Bi2YAlO6 (P4/mmm, no. 123) by RPBE (remark: doubtful: it includes the strain energy of another functional's geometry) => energy of formation -1.6 eV per atom